{"formula": "alpha-aluminum(III) oxide", "case": "(N_O–Si_Al) defect complex, charge -1, spin 1/2, about C1 symmetry, nucleus: O with 3 Al at 1.77 to 1.89 Å, 2.49 Å from the atom with the most spin", "xc": "HSE06", "remark": "this charge is never the stable one", "isotropic ¹⁷O HFCC [MHz]": -101, "anisotropic ¹⁷O hyperfine coupling constant b (A∥ = a + 2b) [MHz]": -12.7, "electric quadrupole interaction constant eQV_zz/h of O-17 [MHz]": 3.04, "asymmetry of the EFG tensor": 0.65, "atomic spin population (Voronoi partitioning) [electrons]": 0.099, "atomic s spin population ρs (PAW sphere) [electrons]": 0.011}